First-principles data

a substrate-free film of 6 cation layers cut parallel to (101̄0) from a wurtzite-type GaN crystal (P63mc) (2×1 cell, with 2 H2O taken up on each face per 33 Å² cell) was studied in r2SCAN+rVV10 (remark: not checked against measurements), where its energy relative to the bulk wurtzite (P63mc) phase and free H2O at 0 K equals -73.2 meV per cation.

a substrate-free film of 6 cation layers cut parallel to (101̄0) from a wurtzite-type ZnO crystal (P63mc) (2×1 cell, with 3 H2O taken up on each face per 34 Å² cell) was studied in r2SCAN+rVV10 (remark: not checked against measurements), where its energy relative to the bulk wurtzite (P63mc) phase and free H2O at 0 K equals -87.0 meV per cation.

Within one-shot HSE06 on r2SCAN+rVV10 orbitals and geometries, a substrate-free film of 10 cation layers cut parallel to (112̄0) from a wurtzite-type AlN crystal (P63mc) (with 1 H2O taken up on each face per 27 Å² cell) (remark: not checked against measurements) is found to have an energy relative to the bulk wurtzite (P63mc) phase and free H2O at 0 K of 137.6 meV per cation.